Calculated properties

a vacancy of Zr in free-standing monolayer 1T-ZrS2
functional: rev-vdW-DF2
remark: depends on the cell's size; not checked against measurements
formation energy of the neutral defect relative to hcp Zr: 6.99 eV
E_f (q = 0, Zr-rich): 6.99 eV
E_f (q = 0, S-rich): 2.29 eV